Simulation summary

C (space group Fd-3m), intrinsic stacking fault on (111) | r²SCAN | expansion normal to the fault plane 0.058 Å